First-principles data

Calculations on a 2D sheet of BiSbTe₃ (ε_biax = +6% in plane) with LDA yield an average nearest-neighbor distance of 3.080 Å, a thickness between the outermost atoms of 6.931 Å, a minimum distance from Bi to its nearest neighbors of 3.074 Å and a maximum first-shell bond length around bismuth of 3.245 Å. With GGA-PBE, we obtain for HfZrSe₄ (Pc, no. 7) (ε_biax = -1% in the (010) plane) a volume of 23.0 Å³/atom.